First-principles data

crystal & case & theory & remark & result \\
\hline
amorphous HfO2 with 6.7 OH per nm², carrying the product of O-H* + CoCp2 → O-Co(C5H5)* + CpH & H2 adsorbed, 1.19 nm² cell, gas at 10 Pa & transition-state theory on r²SCAN+rVV10 & not checked against measurements; one patch of a glass that a learned potential made; the precursor's own reaction is doubtful; the reference surface relaxed to a lower form & log10 θ_mol,eq (fractional, non-reactive) at 250 °C -7.5 \\
bare W(110) & tetrakis(dimethylamido)hafnium adsorbed on a full inhibitor layer of octylphosphonic acid (bound by OctPO3H2 → PC8H18O3* + ½ H2; 5.4 per nm²), 1.48 nm² cell, gas at 10 Pa & transition-state theory on rev-vdW-DF2//r²SCAN+rVV10 & not checked against measurements; with estimated vibrations & log10 θ_mol,eq (fractional, non-reactive) at 250 °C -10.9 \\
H-capped germanium (100)-(2×1) surface, one H on each atom of the dimers & Si2H6 adsorbed, 10 Pa gas pressure, 1.28 nm² cell & transition-state theory on ωB97M-V//r²SCAN+rVV10 & not checked against measurements & log10 θ_mol,eq (fractional, non-reactive) at 250 °C -7.2 \\
TiN(111), with a full layer of O in the places of the next N, and H on one O in three, carrying the product of O-H* + WF6 → O-WF5* + HF & H2 adsorbed, 0.93 nm² cell, gas at 10 Pa & transition-state theory on r²SCAN+rVV10 & not checked against measurements & log10 θ_mol,eq (fractional, non-reactive) at 250 °C -7.0 \\
amorphous-like RuO2 layer on Ru(0001) with 3.8 surface OH per nm² (modelling Ru's native oxide) & bis(ethylcyclopentadienyl)ruthenium adsorbed on a full inhibitor layer of bis(dimethylamino)dimethylsilane (bound by SiMe2(NMe2)2 + H* → SiC4H12N* + C2H7N; 1.9 per nm²), 10 Pa gas pressure, 1.57 nm² cell & transition-state theory on rev-vdW-DF2//r²SCAN+rVV10 & not checked against measurements; its electronic state is in doubt; one patch of a glass that a learned potential made; with estimated vibrations & log10 θ_mol,eq (fractional, non-reactive) at 250 °C -8.7 \\
amorphous MoO3, OH coverage 4.1 nm⁻² (native MoOx model) & bis(ethylcyclopentadienyl)ruthenium adsorbed on a full inhibitor layer of butylphosphonic acid (bound by BuPO3H2 + OH* → PC4H10O3* + H2O; 3.4 per nm²), 10 Pa gas pressure, 1.46 nm² cell & transition-state theory on HSE06-D3(BJ)//r²SCAN+rVV10 & not checked against measurements; one patch of a glass that a learned potential made; with estimated vibrations & log10 θ_mol,eq (fractional, non-reactive) at 250 °C -10.2 \\
native cobalt oxide, modelled as wurtzite CoO(0001) with 5.7 bridging OH/nm² & (1,3-cyclohexadiene)(p-cymene)ruthenium adsorbed, 10 Pa gas pressure, 1.40 nm² cell & transition-state theory on HSE06-D3(BJ)//r²SCAN+rVV10 & not checked against measurements & log10 θ_mol,eq (fractional, non-reactive) at 250 °C -3.8 \\
a-WO3 with 4.1 OH/nm² (W native oxide model) & tetrakis(dimethylamido)molybdenum adsorbed, 10 Pa gas pressure, 1.46 nm² cell & transition-state theory on optB88-vdW//r²SCAN+rVV10 & not checked against measurements; one patch of a glass that a learned potential made & log10 θ_mol,eq (fractional, non-reactive) at 250 °C 0.0 \\
bare cubic TaN(100), distorted & MoCl5 adsorbed on a full inhibitor layer of (dimethylamino)trimethylsilane (bound by SiMe3(NMe2) → SiC5H14N* + ½ H2; 1.9 per nm²), 10 Pa gas pressure, 1.54 nm² cell & transition-state theory on optB88-vdW//r²SCAN+rVV10 & not checked against measurements; its electronic state is in doubt; the ideal slab's distortion is peculiar to this cell; with estimated vibrations & log10 θ_mol,eq (fractional, non-reactive) at 400 °C 0.0 \\
Pt(111) (clean surface) & MoCl5 adsorbed on a full inhibitor layer of butanal (bound by butanal → C4H7O* + ½ H2; 5.4 per nm²), 10 Pa gas pressure, 1.67 nm² cell & transition-state theory on r²SCAN+rVV10 & not checked against measurements; the adsorbed precursor is ionized, so this holds only at about one per cell; the reference layer relaxed to a lower form; with estimated vibrations & log10 θ_mol,eq (fractional, non-reactive) at 400 °C -6.8 \\
hydroxylated w-ZnO(0001) with 5.6 bridging OH nm⁻² & bis(ethylcyclopentadienyl)ruthenium adsorbed on a full inhibitor layer of aniline (bound by aniline + OH* → C6H6N* + H2O; 4.9 per nm²), less one molecule per cell,, 10 Pa gas pressure, 1.44 nm² cell & transition-state theory on r²SCAN+rVV10 & not checked against measurements; the polar slab has an unscreened field; with estimated vibrations & log10 θ_mol,eq (fractional, non-reactive) at 250 °C -8.2 \\
β-Si3N4(0001) surface with 6.0 Cl atoms and 6.0 NH groups per nm² & tricarbonyl(2,3-dimethylbutadiene)ruthenium adsorbed, 10 Pa gas pressure, 1.50 nm² cell & transition-state theory on r²SCAN+rVV10 & not checked against measurements & log10 θ_mol,eq (fractional, non-reactive) at 250 °C -10.1 \\
clean NiAl (110) facet & MoO2Cl2 adsorbed on a full inhibitor layer of aniline (bound by aniline → C6H6N* + ½ H2; 4.3 per nm²), 10 Pa gas pressure, 0.92 nm² cell & transition-state theory on r²SCAN+rVV10 & not checked against measurements; it binds more strongly between the inhibitors; rates may be too high at low temperature; with estimated vibrations & log10 θ_mol,eq (fractional, non-reactive) at 400 °C -10.5 \\
Ru(0001) (clean surface) & TiBr4 adsorbed on a full inhibitor layer of (dimethylamino)trimethylsilane (bound by SiMe3(NMe2) → SiC5H14N* + ½ H2; 1.9 per nm²), less one molecule per cell,, 10 Pa gas pressure, 1.57 nm² cell & transition-state theory on rev-vdW-DF2//r²SCAN+rVV10 & not checked against measurements; with estimated vibrations & log10 θ_mol,eq (fractional, non-reactive) at 400 °C 0.0 \\
amorphous SiO2 surface with an OH density of 4.1 nm⁻² & HfCl4 adsorbed on a full inhibitor layer of octylphosphonic acid (bound by OctPO3H2 + OH* → PC8H18O3* + H2O; 4.1 per nm²), less one molecule per cell,, 10 Pa gas pressure, 1.45 nm² cell & transition-state theory on HSE06-D3(BJ)//r²SCAN+rVV10 & not checked against measurements; it binds more strongly between the inhibitors; one patch of a glass that a learned potential made; rates may be too high at low temperature; the reference layer relaxed to a lower form; the slab has a lower form; with estimated vibrations & log10 θ_mol,eq (fractional, non-reactive) at 250 °C -6.3 \\
Cu2O(100) with 5.6 bridging OH per nm² (a model of copper's native oxide), carrying the product of O-H* + Mo(MeCp)(CO)2(NO) → O-Mo(CO)2(NO)* + MeCpH & H2 adsorbed, 10 Pa gas pressure, 1.43 nm² cell & transition-state theory on rev-vdW-DF2//r²SCAN+rVV10 & not checked against measurements & log10 θ_mol,eq (fractional, non-reactive) at 250 °C -10.2 \\
Ir(111) (clean surface) & bis(ethylcyclopentadienyl)ruthenium adsorbed on a full inhibitor layer of aniline (bound by aniline → aniline*; 1.3 per nm²), less one molecule per cell,, 10 Pa gas pressure, 1.59 nm² cell & transition-state theory on optB88-vdW//r²SCAN+rVV10 & not checked against measurements; with estimated vibrations & log10 θ_mol,eq (fractional, non-reactive) at 250 °C -2.6 \\
Mo(110) (clean surface) & H2 adsorbed on a full inhibitor layer of trimethylamine (bound by NMe3 → C3H8N* + ½ H2; 3.3 per nm²), 10 Pa gas pressure, 1.54 nm² cell & transition-state theory on r²SCAN+rVV10 & this method missed its lab check on layers' densities and losses & log10 θ_mol,eq (fractional, non-reactive) at 250 °C -7.6 \\
hydroxylated rutile SnO2(110), with 4.7 terminal OH and 4.7 bridging OH per nm² & MoO2Cl2 adsorbed on a full inhibitor layer of (dimethylamino)trimethylsilane (bound by SiMe3(NMe2) + H* → SiC3H9* + C2H7N; 2.3 per nm²), 10 Pa gas pressure, 1.29 nm² cell & transition-state theory on rev-vdW-DF2//r²SCAN+rVV10 & not checked against measurements; sensitive to the slab's thickness; with estimated vibrations & log10 θ_mol,eq (fractional, non-reactive) at 400 °C -11.8 \\
Cu(110) (clean surface) & bis(ethylcyclopentadienyl)ruthenium adsorbed, 10 Pa gas pressure, 1.08 nm² cell & transition-state theory on rev-vdW-DF2//r²SCAN+rVV10 & this method missed its lab check on desorption; crowded by its periodic images & log10 θ_mol,eq (fractional, non-reactive) at 250 °C -4.5 \\
AlN(0001), with NH2 on three in four of the top Al atoms and NH3 on the rest, carrying the product of Ru(chd)(CO)3 → Ru(chd)(CO)2* + CO & H2 adsorbed, 10 Pa gas pressure, 1.00 nm² cell & transition-state theory on r²SCAN+rVV10 & not checked against measurements; the polar slab has an unscreened field & log10 θ_mol,eq (fractional, non-reactive) at 250 °C -7.6 \\
amorphous Al2O3 surface with an OH density of 7.2 nm⁻² & MoCl5 adsorbed on a full inhibitor layer of octylphosphonic acid (bound by OctPO3H2 → OctPO3H2*; 4.5 per nm²), 10 Pa gas pressure, 1.11 nm² cell & transition-state theory on rev-vdW-DF2//r²SCAN+rVV10 & not checked against measurements; one patch of a glass that a learned potential made; the reference layer relaxed to a lower form; the slab has a lower form; with estimated vibrations & log10 θ_mol,eq (fractional, non-reactive) at 400 °C -10.8 \\
bare Co(0001) & tricarbonyl(trimethylenemethane)ruthenium adsorbed on a full inhibitor layer of butylphosphonic acid (bound by BuPO3H2 → PC4H10O3* + ½ H2; 5.4 per nm²), 1.47 nm² cell, gas at 10 Pa & transition-state theory on optB88-vdW//r²SCAN+rVV10 & not checked against measurements; with estimated vibrations & log10 θ_mol,eq (fractional, non-reactive) at 250 °C -10.1 \\
amorphous TiO2 with 4.1 OH per nm², carrying the product of O-H* + MoO2Br2 → O-MoO2Br* + HBr & H2 adsorbed, 1.46 nm² cell, gas at 10 Pa & transition-state theory on ωB97M-V//r²SCAN+rVV10 & not checked against measurements; one patch of a glass that a learned potential made; the precursor's own reaction is doubtful & log10 θ_mol,eq (fractional, non-reactive) at 250 °C -7.1 \\
Rh(111) (clean surface) & HfCl4 adsorbed on a full inhibitor layer of butanethiol (bound by BuSH → C4H9S* + ½ H2; 7.0 per nm²), less one molecule per cell,, 10 Pa gas pressure, 0.99 nm² cell & transition-state theory on optB88-vdW//r²SCAN+rVV10 & not checked against measurements; its electronic state is in doubt; r2SCAN+rVV10's magnetism here may be an artefact; the reference layer relaxed to a lower form; with estimated vibrations & log10 θ_mol,eq (fractional, non-reactive) at 250 °C -8.5 \\
bare C54-TiSi2(001) & H2O adsorbed on a full inhibitor layer of ethanol (bound by EtOH → C2H5O* + H*; 5.1 per nm²), 1.57 nm² cell, gas at 10 Pa & transition-state theory on optB88-vdW//r²SCAN+rVV10 & r2SCAN+rVV10 missed its lab check on layers' densities and losses; the reference surface relaxed to a lower form; the slab has a lower form & log10 θ_mol,eq (fractional, non-reactive) at 250 °C -7.7 \\